Computed values

Formula & System & Method & Remark & ¹⁷O quadrupole coupling constant (C_Q) [MHz] \\
\hline
amorphous form of InGaZnO$_4$ & O atom (bonded to 2 In, 1 Ga and 1 Zn; 2.92 Å from the defect) at an O vacancy holding one H (charge +1; as H on metal; the missing O was bonded to 3 In and 1 Ga; nearest metals Ga at 1.9 Å, In at 2.2 Å, In at 2.4 Å, In at 2.6 Å and Ga at 3.6 Å) & LAK on r²SCAN geometries & such values missed their lab check; a learned potential made the glass; the sign means little, as η is near 1 & -1.09 \\